formula & system & functional & remark & energetically most favourable coverage on a per-molecule basis, of 2.48 and 3.73 [molecules/nm²] \\
\hline
clean monoclinic ZrO2(001) & ordered monolayer of the carboxylic acid C5H10O2 (R-COOH → RCOO* + H*, R = butyl, H* on a surface anion) & optB88-vdW on rev-vdW-DF2 geometries & this kind of calculation missed its lab check; at one density or more, includes a rearrangement of the surface & 2.48 \\